| formula | symmetry | case | theory | remark | IP [eV] |
|---|---|---|---|---|---|
| GST124 | No. 160 | atomically thin sheet, 1L nanosheet | rev-vdW-DF2 | doubtful | 4.76 |